First-principles data

We ran r2SCAN on the oxygen vacancy with added NH near the interface of monoclinic HfO2(001) on amorphous SiO2 (d = 0.7 Å from interface 1 into m-HfO2) (remark: one site in one model; the passivant doesn't stay bonded at the defect; the defect moves or rebonds away from this site; the same calculation in HSE06 missed its lab check) and found that its transition level above valence band of monoclinic HfO2 (+4/+3) is 0.37 eV.